Calculated properties

With r2SCAN meta-GGA, we obtain for an H atom (of a hydroxyl; nearest O at 0.986 and 1.85 Å; its O has Zn at 2.12 Å (which has 4 O), In at 2.17 Å (5 O), In at 2.21 Å (6 O)) at interstitial H (charge +1; as a hydroxyl; nearest metals In at 2.5 Å, Zn at 2.6 Å, In at 2.6 Å, Zn at 2.7 Å and Ga at 2.9 Å) in amorphous InGaZnO4 of low density (5.53 g/cm³) (remark: such values missed their lab check, which had only other elements; a learned potential made the glass; includes a lasting rearrangement of the glass) a ²H quadrupole coupling C_Q (eQV_zz/h) of 0.230 MHz and a quadrupole asymmetry parameter η of 0.04.

With r2SCAN+rVV10, we obtain for the band of the bend of CH bonded to two C (mixed with the C-C stretch of CH bonded to two C; the 2nd highest in wavenumber of 6 such; one mode per cell) at the reacting site after the step O-H* + SiPh(OMe)3 → O-SiPh(OMe)2* + MeOH on amorphous SiO2 surface with 4.1 OH groups per nm² (computational cell 1.5 nm² in area) (remark: such values missed their lab check in r2SCAN+rVV10; one small patch, and a learned potential made the glass; the product may have lower forms) a ν̃_harm of 1458 cm⁻¹.